DFT results

Sc2C3 (space group I4/mmm), (110) surface / DFT (r2SCAN) / vacuum work function 2.64 eV
Mo₃₁Rh₅Al₄ (space group No. 129) / DFT (r2SCAN) / enthalpy of formation -0.20 eV atom⁻¹